First-principles data

compound, symmetry, case, functional, remark, result, expt.
Mg2HfAs, P4/nmm, -, r2SCAN+rVV10, -, density 6.00 g/cm³; energy above competing phases 199 meV/atom; cohesive energy 3.74 eV/atom; states at Fermi level 0.45 per eV per atom, -
YV5Co3, Pmma, -, DFT-r2SCAN, -, formation energy -0.08 eV per atom, -
Sc2PtAl, P4/mmm, (102) surface, DFT-r2SCAN, -, work function 3.73 eV, -
PbTiO4, Pbca, -, r2SCAN+rVV10, -, formation energy -2.17 eV per atom, -
V3W5Cu2, Pbcm, -, DFT-r2SCAN, the magnetic order is undecided, largest atomic moment 0.91 μB; magnetisation 0.00 T; size of the spin polarisation at Fermi level 0.00 %; lead of parallel spins over the best other order -1 meV per magnetic atom, -
PdPt2Au, Pmma, -, DFT-r2SCAN, -, formation energy -0.05 eV per atom, -
Cu2Mo2O5, P-1, -, DFT-r2SCAN, -, formation energy -1.56 eV per atom, -
Pb2TiO4, P42/mbc, (221) surface, r2SCAN+rVV10, perhaps lowered by a distortion, surface energy 0.68 J/m², -
AgCu2AsO4, I-42m, -, r2SCAN+rVV10, -, magnetic moment 0.00 μB per atom, -
P12O25, P21/m, -, DFT-HSE06, -, calculated least direct gap 6.18 eV, -
CrVTe4, Pnma, -, r2SCAN+rVV10, -, calculated band gap 0.13 eV, -
U4Co3Ni, R3m, -, DFT-r2SCAN, -, largest atomic moment 1.26 μB; magnetisation 0.48 T; size of the spin polarisation at Fermi level 87 %, -
CuAuCdO, P4/nmm, -, DFT-r2SCAN, -, density 11.57 g/cm³; energy above competing phases 38 meV/atom; cohesive energy 3.42 eV/atom; states at Fermi level 0.15 per eV per atom, -
TaRe4C5, Amm2, -, DFT-r2SCAN, -, shear modulus 276 GPa; Young's modulus 676 GPa, -
Pt2TeSe4, P-1, -, r2SCAN+rVV10, -, formation energy -0.36 eV per atom, -
MnZn2As2, Ibam, -, DFT-r2SCAN, -, shear modulus 25 GPa; Young's modulus 63 GPa, -
SrMg3In, P63/mmc, -, DFT-r2SCAN, -, volume 31.1 Å³ per atom, -
CrTa18Nb4VS16, Pm, -, r2SCAN+rVV10, -, formation energy -0.85 eV per atom, -
BaClF5, P21/m, -, DFT-r2SCAN, -, shear modulus 13 GPa; Young's modulus 34 GPa, -
zinc blende cobaltous oxide, -, -, DFT-r2SCAN, -, formation energy -1.12 eV per atom, "CoO (Fm-3m): formation enthalpy -237.9 kJ/mol, or -1.233 eV/atom"
FeVO3, Pna21, -, DFT-HSE06, -, calculated least direct gap 1.92 eV, -
Pt2Cd2In3, Cmc21, (061) surface, DFT-r2SCAN, -, surface energy 0.77 J/m², -
MnCo2B4, Immm, -, DFT-r2SCAN, -, largest atomic moment 2.41 μB; magnetisation 0.00 T; size of the spin polarisation at Fermi level 0.00 %; lead of parallel spins over the best other order -82 meV per magnetic atom, -
SrRu2SiBi2, P-1, -, DFT-r2SCAN, -, magnetic moment 0.00 μB per atom, -